## InGaBAlP4 (Pm), -3.6% uniaxial strain along [001], other dimensions held
HSE06 hybrid DFT results
minimum optical phonon frequency ω_min at the Γ point (imaginary modes negative): 64.58 cm^-1

## ordered In0.6Ga0.4N (R3m)
PET-OMAD-S (machine-learned potential) results
minimum optical phonon frequency ω_min at the Γ point (imaginary modes negative): 54.03 cm^-1

## ZnGeO3 (zinc metagermanate) (R32)
r²SCAN+rVV10 results
theoretical band-gap energy: 2.40 eV

## LiBiSSe (R3m)
HSE06 hybrid DFT results
theoretical minimum vertical band gap: 1.833 eV

## CsLiO (P4/nmm)
DFT-LDA results
minimum optical phonon frequency ω_min at the Γ point (imaginary modes negative): 47.64 cm^-1

## In6P5Sb (C222)
r2SCAN meta-GGA results
heat of formation: -0.33 eV atom⁻¹

## MgGa2Se4 (I-42m)
EV93 results
electron effective mass m*: 0.20 m_e

## Mg3ZnSeTe3 (Cm), +1.5% biaxial strain in the (100) plane, other dimensions held
HSE06 hybrid DFT results
theoretical band-gap energy: 2.42 eV

## Ta4Ni7Ir (C2/m)
r2SCAN meta-GGA results
density of states within about 0.4 eV of the Fermi energy: 0.938 states/eV per atom
maximum zone-centre phonon frequency ω_max of the modelled cell: 249.3 cm^-1
E_mix (ref. TaIr2 and TaNi2, both Cmmm): -17.80 meV per atom

## CaSnTe2 (P4/mmm)
GGA-PBEsol results
heat of formation: -0.97 eV atom⁻¹

## Ga4Te5S (Cm)
WC results
remark: doubtful: it includes the strain energy of another functional's geometry
E_mix (ref. Ga2S3 and Ga2Te3, both I41md): -7.864 meV per atom

## BaGaBi (P3m1)
MS2 results
heat of formation: -0.64 eV atom⁻¹